Calculated properties

compound, space group, method, atomic volume [Å³ per atom]
tetragonal BeAg2SnTe4, "I-42m, #121", MS0, 29.6
monoclinic CoInSi, "P21/m, #11", hybrid DFT (HSE06), 15.2